C(111):H diamond, neutral S atom on C's site, A = 0.88 nm² per surface cell
functional: r2SCAN+rVV10
remark: this method missed its lab check; a carrier lies partly on the slab's underside; its electronic state is in doubt; the dopant has lost some of that site's bonds
energy of segregation from the 8th to the 3rd atomic layer (negative when favoured): -1.77 eV